{"formula": "monolayer MoS2 with an adsorbed Pt_3 cluster", "case": "putative global minimum, unreacted with the surface", "xc": "DFT (PBEsol)", "remark": "the same calculation in r2SCAN+rVV10 missed its lab check; the program warned about an electronic state", "energy released per atom on forming the adsorbed cluster from free gas-phase atoms (positive if exothermic) [eV]": 3.99}
{"formula": "2-atom Mo cluster on Si(100)-(2×1):F with one F on each dimer atom", "case": "putative global minimum, including any reaction with the surface", "xc": "HSE06+D3(BJ)//r2SCAN+rVV10", "remark": "the same calculation in r2SCAN+rVV10 missed its lab check; an atom lies within the surface; it reacts with the surface, and a lower structure may well be missing", "energy released per atom on forming the adsorbed cluster from free gas-phase atoms (positive if exothermic) [eV]": 3.48}
{"formula": "cluster of 2 molybdenum atoms on the (101) face of α-cristobalite SiO2 bearing 4.9 NH2 groups per square nanometer", "case": "putative global minimum, unreacted with the surface", "xc": "HSE06+D3(BJ)//r2SCAN+rVV10", "remark": "the same calculation in r2SCAN+rVV10 missed its lab check; may include a change of the surface itself; the surface is metastable, as it has a lower form", "energy released per atom on forming the adsorbed cluster from free gas-phase atoms (positive if exothermic) [eV]": 1.93}
{"formula": "a 5-atom Ni cluster on monolayer WSe2", "case": "lowest form found, unreacted with the surface", "xc": "rev-vdW-DF2", "remark": "the same calculation in r2SCAN+rVV10 missed its lab check; rests on an intact structure that is metastable against reacting with the surface; the program warned about an electronic state", "energy released per atom on forming the adsorbed cluster from free gas-phase atoms (positive if exothermic) [eV]": 3.01}